Crystal & Symmetry & System & Functional & Remark & Surface energy σ [J/m2] \\
\hline
C54 TiSi2 & Fddd & (010) surface, 8.1 Å film & PET-OMAD-S (machine-learned potential) & - & 2.2 \\
BCoFe & Fmmm & (110) surface plane, 3.6-Å-thick slab & PBE & doubtful: it includes the strain energy of another functional's geometry & 2.7 \\
Cr$_{2}$NiTe$_{4}$ & C2/m & (001) surface plane, 17.9-Å-thick slab & PBE & - & 0.8 \\
MnFeNi2 & Pmmm & (110) surface, 6.0 Å film & PBEsol & not the ground state & 2.5 \\